First-principles data

1H-WSe2 monolayer, free-standing, with two side-by-side Se vacancies in the upper Se plane and one Fe atom, adatom binding site reached from the lower side; r2SCAN+rVV10; Bader charge of Fe: 0.66 e; Hirshfeld moment of Fe: 2.85 μB; net spin moment: 2 μB; shortest Fe-Se distance: 2.29 Å; shortest Fe-W distance: 2.55 Å
cubic scandium trialuminide (space group #221), Fe diffusion via vacancies, replacing aluminum, with an aluminum-site vacancy as its partner; r²SCAN; Bader charge of Fe (in the lowest state): -0.73 e; magnetic moment of Fe (in the lowest state): 2.49 μB; relaxation volume (in the lowest state): -3.7 Å³; shortest Fe-Al distance (in the lowest state): 2.77 Å; shortest Fe-Sc distance (in the lowest state): 2.87 Å
single Fe adatom on a defect-free, free-standing h-BN monolayer, where the atom settles on the sheet; r2SCAN+rVV10; Bader charge of Fe: 0.12 e; Hirshfeld moment of Fe: 3.92 μB; net spin moment: 4 μB; shortest Fe-N distance: 2.20 Å; shortest Fe-B distance: 2.44 Å
Fe (single atom) / free-standing pristine 1L 1T-PtSe2, where the atom settles on the sheet; r2SCAN+rVV10; Bader charge of Fe: 0.66 e; shortest Fe-Se distance: 2.42 Å; shortest Fe-Pt distance: 2.76 Å